Calculated properties

Task: estimate the r2SCAN meta-GGA result for LaY3Pd2 (space group Pmc21, orthorhombic).
Answer: calculated band gap Eg 0.00 eV

Task: estimate the r2SCAN meta-GGA result for CaSn(SO4)3 (space group R3c).
Answer: calculated band gap Eg 3.53 eV

Task: estimate the HSE06 hybrid DFT result for C2H6CsNO4S2 (space group P21/c, monoclinic).
Answer: calculated band gap Eg 7.40 eV

Task: estimate the HSE06 hybrid DFT result for TlBaIO6 (space group P-31c, trigonal).
Answer: calculated band gap Eg 3.27 eV

Q: What does HSE06 hybrid DFT give for BaIrInSn (space group R3m, rhombohedral)?
A: The calculated band gap Eg is 0.00 eV.

Q: What does HSE06 hybrid DFT give for LiPuSn2Se4 (space group P2/m, monoclinic)?
A: The calculated band gap Eg is 1.16 eV.

Q: What does HSE06 hybrid DFT give for ScPTe (space group Pmmn, orthorhombic)?
A: The calculated band gap Eg is 0.00 eV.

Q: What does HSE06 hybrid DFT give for Cs2AcBiSe4 (space group P2/m)?
A: The calculated band gap Eg is 2.26 eV.

Q: What does HSE06 hybrid DFT give for Th3PuO8 (space group R-3m, rhombohedral)?
A: The calculated band gap Eg is 2.53 eV.

Q: What does r²SCAN+rVV10 give for Ba4NS (space group C2/m, monoclinic)?
A: The calculated band gap Eg is 0.00 eV.

Q: What does HSE06 hybrid DFT give for MgMn6Nb4O18 (space group P3, trigonal)?
A: The calculated band gap Eg is 1.26 eV.

Q: What does r2SCAN meta-GGA give for Y2Cr4Zn3C3 (space group C2/c, monoclinic)?
A: The calculated band gap Eg is 0.00 eV.

Q: What does r2SCAN meta-GGA give for PuPdGa (space group P63/mmc, hexagonal)?
A: The calculated band gap Eg is 0.00 eV.

Task: estimate the r2SCAN meta-GGA result for FePd6Cu2 (space group C2/m, monoclinic).
Answer: calculated band gap Eg 0.00 eV

Task: estimate the HSE06 hybrid DFT result for Cs2PbFeBr6 (space group Immm).
Answer: calculated band gap Eg 3.26 eV

Task: estimate the r2SCAN meta-GGA result for LaFeSiN (space group P4/nmm, tetragonal).
Answer: calculated band gap Eg 0.00 eV